First-principles data

* Ra₂LaBiO₆ (space group C2/m): HSE06 with spin-orbit coupling bandgap calculated using HSE06 with SOC 3.64 eV, valence-band-edge spin splitting calculated with HSE06 0.000 meV, Rashba parameter at the valence band maximum (HSE06) 0.00 eV Å, CB-edge spin splitting Δ_c from HSE06 0.000 meV, HSE06 conduction-band-edge Rashba constant 0.00 eV Å, valley splitting Δ_v of the valence band edge at the HSE06 level 0.000 meV
* VMo₂N₃ (space group P6₃/mmc): DFT (r2SCAN) volume 9.7 Å³ per atom
* Al₂V₃Mo₇O₁₈ (space group P3): r2SCAN+U volumetric mass density 5.91 g/cm³, energy relative to competing phases 27 meV per atom
* Li₅TaO₅ (space group I4̄): DFT (r2SCAN) ε_elec from r2SCAN 3.54
* BaCd₂Sb₂ (space group P3̄m1): r2SCAN+rVV10 volume 32.1 Å³ per atom
* Cu₂GeSe₂S (space group Imm2): r2SCAN+rVV10 volume 20.2 Å³ per atom
* Rb₃YCl₆ (space group R3̄c): hybrid DFT (HSE06) volume 36.2 Å³ per atom
* TiNF (titanium nitride fluoride) (space group P4/nmm): hybrid DFT (HSE06) net magnetization 0.00 μ_B/atom
* Ba₃Mn₂Ni₄As₆ (space group I4/mmm), double counting: fixed, kelvin: 600: PBEsol+DMFT at 600 K with a fixed double counting, paramagnetic gap in the paramagnetic DMFT spectral function 0.0 eV, maximum persistent local magnetic moment along one axis in the paramagnetic state (DMFT) 3.7 Bohr magnetons, maximum DMFT instantaneous local moment √⟨m_z²⟩ 3.83 Bohr magnetons
* EuSiO₂(OH)₂ (space group C2): DFT (r2SCAN) formation energy from the elements -2.33 eV/atom
* SrCeN₂ (space group Pmm2), U: 5, valence: 4: r2SCAN+U, with Ce⁴⁺ and U = 5 eV r2SCAN+U energy of the lowest unoccupied 4f state 0.5 eV
* LuAlO3 (space group Pnma): DD-r2SCANH with spin-orbit coupling calculated E_gap 9.14 eV
* TaNbSe₄ (space group P6̄m2): r2SCAN+rVV10 volume 22.3 Å³ per atom
* LuAlF6 (space group Fm-3m): hybrid DFT (HSE06) volume 15.3 Å³ per atom
* VCrAs₂ (space group Pmn2₁): DFT (PBEsol) volumetric mass density 7.37 g/cm³, density of states at the Fermi level 0.68 per eV per atom
* Y₆NiCl₁₀ (space group P1̄): r2SCAN+rVV10 volumetric mass density 3.46 g/cm³, energy relative to competing phases -18 meV per atom, E_coh per atom 4.81 eV/atom
* Re2NiIr2 (space group I4/mmm): DFT (r2SCAN) volumetric mass density 19.62 g/cm³, energy relative to competing phases 171 meV per atom, E_coh per atom 6.88 eV/atom, density of states at the Fermi level 0.70 per eV per atom
* RuReCl₆ (space group Pnnm): r2SCAN+rVV10 volumetric mass density 4.47 g/cm³, energy relative to competing phases 52 meV per atom, E_coh per atom 3.64 eV/atom
* Tl₃GeTe₃ (space group P1̄), non-spin-polarized: r2SCAN+rVV10 volume 34.6 Å³ per atom
* WCrReP (space group I-42m): DFT (r2SCAN) net magnetization 0.00 μ_B/atom
* NaNi₂GeO₆ (space group Cmcm): r2SCAN+rVV10 formation energy from the elements -1.44 eV/atom
* Sr₄Ta₂O₉ (space group P3̄m1): DFT (r2SCAN) formation energy from the elements -3.21 eV/atom
* La₂CoMoO₆ (space group P2₁/c): r2SCAN+U max. atomic moment 2.59 Bohr magnetons, magnetization 0.00 T, energy advantage of parallel spin alignment over the best alternative arrangement -14 meV per magnetic atom
* Sr₂La₂Cu₃O₁₀ (space group I4/mmm): DFT (r2SCAN) formation energy from the elements -2.17 eV/atom